Computed values

1. the reaction Si3H8* + I* → SiH3SiH2SiH2* + HI* on Si-terminated tetragonal MoSi2(112): rev-vdW-DF2 Si-H bond length in the transition state (breaking bond) 2.00 Å, d<sub>TS</sub>(H-I), forming bond 1.92 Å, ν‡ (magnitude of the imaginary frequency, fixed slab) 724 cm⁻¹, net Bader charge on the adsorbate in the activated complex -0.18 e, ZPE correction to the forward barrier -0.12 eV